DFT results

We ran r²SCAN+rVV10 on a surface O atom (bonded to Ga and In, and to Ga of the adsorbate; 0.4 Å below the adsorbate-free surface's top heavy atom) beside the adsorbed product of the step O-GaEt2* + H2O → O-GaEt(OH)* + C2H6 (earlier: GaEt3 binds at O-H and loses Et as C2H6) on amorphous InGaZnO4 with 6.9 OH per nm² (coverage 0.86 per nm²) (remark: one small patch, and a learned potential made the glass; the surface is metastable, as it has a lower form; the product may have lower forms) and found that its r(O-Ga) is 1.95 Å, its r(O-In) is 2.08 Å and its O(surface)-Ga(adsorbate) bond distance is 1.88 Å.